First-principles data

I_Se in ordered Cd₀.₅Hg₀.₅C₂N₂Se₂ (space group P1) (1 of 8 replaced) was studied in PBEsol (remark: doubtful: it relaxed to a cell whose proportions differ from the given one's by over 8%), where its net spin magnetisation per cell equals 0.988 μ_B and its largest on-site spin moment equals 0.242 μ_B.
Er_Al in aluminum nitride (space group Fm-3m) (12.5% Er doping) was studied in r²SCAN, where its net spin magnetisation per cell equals 3 μ_B and its largest on-site spin moment equals 2.799 μ_B.
Co_Cr in chromium indium sulfide (Cr₂InS₄) (space group I4₁/amd) (1 of 8 replaced) was studied in HSE06, where its net spin magnetisation per cell equals 23.56 μ_B and its largest on-site spin moment equals 3.179 μ_B.
A neutral H vacancy in Fr2PdH6 (space group Fm-3m) (36-atom cell) was studied in r²SCAN, where its net spin magnetisation per cell equals 1 μ_B.
A neutral O vacancy (site 2 of 3) in a sheet of CuGeO3 (30-atom cell) was studied in GAM (remark: not the ground state; doubtful: the moment doesn't fit the electron count, so bands are partly filled on this k-mesh), where its net spin magnetisation per cell equals 4.665 μ_B and its largest on-site spin moment equals 0.543 μ_B.
As_O (3-fold site) in M-yttrium tantalate (space group C2/c) (1 of 16 replaced) was studied in r²SCAN, where its net spin magnetisation per cell equals 1 μ_B.
Neutral Cuᵢ in barium strontium chromium fluoride (BaSr₂CrF₈) (space group P-1) (36-atom simulation cell) was studied in PBEsol+U, where its net spin magnetisation per cell equals 11 μ_B and its largest on-site spin moment equals 3.817 μ_B.
Within optPBE-vdW, V substituting for Zn (site 2 of 3) in Zn3Mo2O9 (space group P21/m) (1 in 6) is found to have a net spin magnetisation per cell of 3.001 μ_B and a largest on-site spin moment of 2.170 μ_B.
Sr_La in t-lanthanum vanadate (1 of 6 replaced) was studied in r2SCAN+rVV10, where its net spin magnetisation per cell equals 1 μ_B and its largest on-site spin moment equals 0.070 μ_B.
Within PBEsol, Fe_Zr in zirconia (space group Pca2₁) (1 of 8 replaced) is found to have a net spin magnetisation per cell of 4 μ_B and a largest on-site spin moment of 2.942 μ_B.
P_O (site 2 of 3) in lead hafnium tin oxide (Pb₃Hf₂SnO₉) (space group P3m1) (1 of 18 replaced) was studied in TASK (remark: doubtful: the moment doesn't fit the electron count, so bands are partly filled on this k-mesh), where its net spin magnetisation per cell equals 0.521 μ_B and its largest on-site spin moment equals 0.165 μ_B.
Within PBEsol, Al substituting for Mn (site 2 of 2) in alpha-MnMoO4 (space group C2/m) (25% Al) (remark: not the ground state) is found to have a net spin magnetisation per cell of 14 μ_B and a largest on-site spin moment of 3.937 μ_B.
Within PBEsol, neutral v_Ni in nickel cadmium fluoride (NiCdF₆) (space group R-3) (32-atom simulation cell) is found to have a net spin magnetisation per cell of 4 μ_B and a largest on-site spin moment of 0.715 μ_B.
Within r²SCAN, Fe substituting for Co in HCoOCl (space group P63mc) (12.5% Fe) is found to have a net spin magnetisation per cell of 25 μ_B and a largest on-site spin moment of 3.620 μ_B.
Within PBEsol0, neutral v_Cl in Ba3 Cl2 In2 O5 (space group I4/mmm) (24-atom simulation cell) (remark: doubtful) is found to have a net spin magnetisation per cell of 0.500 μ_B and a largest on-site spin moment of 0.035 μ_B.
Within r2SCAN+D3(BJ), Cu_Ta in pyrochlore calcium pyrotantalate (1 of 8 replaced) (remark: doubtful: the moment doesn't fit the electron count, so bands are partly filled on this k-mesh) is found to have a net spin magnetisation per cell of 0.667 μ_B and a largest on-site spin moment of 0.224 μ_B.
Neutral v_Se in H2 Hf1 Se2 (space group P-1) (35-atom simulation cell) was studied in PBEsol (remark: doubtful: it relaxed to a cell whose proportions differ from the given one's by over 8%), where its net spin magnetisation per cell equals 0.322 μ_B and its largest on-site spin moment equals 0.030 μ_B.
Within MS-PBEl, In substituting for Ge in GeS2 (space group I-42d) (1 in 16) (remark: doubtful) is found to have a net spin magnetisation per cell of 0.956 μ_B.
Within PBEsol, Ca_Mg in rubidium magnesium manganese fluoride (Rb₂MgMnF₆) (space group Fm-3m) (1 of 4 replaced) is found to have a net spin magnetisation per cell of 20 μ_B and a largest on-site spin moment of 4.370 μ_B.
Neutral v_Sc in ordered Sc₀.₄In₀.₂Ga₀.₄N (space group R-3m) (40-atom simulation cell) was studied in PBEsol (remark: doubtful), where its net spin magnetisation per cell equals 0.387 μ_B and its largest on-site spin moment equals 0.031 μ_B.
Within PBEsol, Nb_Sc in rhombohedral ScCuO₂ (1 of 7 replaced) (remark: doubtful) is found to have a net spin magnetisation per cell of 2 μ_B and a largest on-site spin moment of 1.110 μ_B.
Within optPBE-vdW, In_Zn in cesium manganese zinc fluoride (Cs₂MnZnF₆) (space group Fm-3m) (1 of 4 replaced) is found to have a net spin magnetisation per cell of 19 μ_B and a largest on-site spin moment of 4.554 μ_B.
Within optB86b-vdW, Pd_Cr in rock-salt chromium nitride (space group Fm-3m) (1 of 16 replaced) (remark: not the ground state; doubtful) is found to have a net spin magnetisation per cell of 30.67 μ_B.
Within PBEsol, neutral Ga_P (next to 4 Ga) in indium gallium phosphide (InGa₂P₃) (space group Pmn2₁) (24-atom simulation cell) (remark: doubtful: the moment doesn't fit the electron count, so bands are partly filled on this k-mesh) is found to have a net spin magnetisation per cell of 0.778 μ_B and a largest on-site spin moment of 0.111 μ_B.
Within r²SCAN, Mo_Ga in NaCl-type gallium nitride (1 of 27 replaced) is found to have a net spin magnetisation per cell of 3 μ_B and a largest on-site spin moment of 1.916 μ_B.
Within LAK, Hf substituting for Bi (site 2 of 2) in Bi2O2ClBr (space group P4mm) (1 in 8) (remark: doubtful) is found to have a net spin magnetisation per cell of 0.337 μ_B and a largest on-site spin moment of 0.057 μ_B.
As_Se (site 2 of 2) in sodium chromium selenide (NaCrSe₂) (space group R3m) (1 of 14 replaced) was studied in PBEsol, where its net spin magnetisation per cell equals 20 μ_B and its largest on-site spin moment equals 2.901 μ_B.
Neutral v_O in chromium oxide trifluoride (space group P4₁) (40-atom simulation cell) was studied in r2SCAN+rVV10, where its net spin magnetisation per cell equals 10 μ_B and its largest on-site spin moment equals 2.387 μ_B.
Within BEEF-vdW, neutral v_Zn in rubidium terbium zinc telluride (RbTbZnTe₃) (space group Cmcm) (36-atom simulation cell) (remark: not the ground state; doubtful) is found to have a net spin magnetisation per cell of 34.33 μ_B and a largest on-site spin moment of 5.666 μ_B.
Within LDA, a neutral P vacancy (next to 3 Al and 1 In) in In2AlP3 (space group P21) (24-atom cell) (remark: doubtful) is found to have a net spin magnetisation per cell of 0.000 μ_B and a largest on-site spin moment of 0.000 μ_B.
In_Ti in strontium hexafluorotitanate (space group Fm-3m) (1 of 4 replaced) was studied in revTPSS, where its net spin magnetisation per cell equals 0.991 μ_B and its largest on-site spin moment equals 0.108 μ_B.
Ta_W (site 2 of 3) in ordered W₀.₇₅Mo₀.₂₅Se₀.₇₅Te₁.₂₅ (space group Cm) (1 of 6 replaced) was studied in rVV10 (remark: doubtful), where its net spin magnetisation per cell equals 0.369 μ_B and its largest on-site spin moment equals 0.083 μ_B.